When CsRbGeBr3I3 in C2 (at the lattice parameters of CsRbSnBr3I3) is calculated with PBE (remark: doubtful: the gap is so narrow that the bands may be crossed or inverted), the calculated smallest direct gap is 0.141 eV.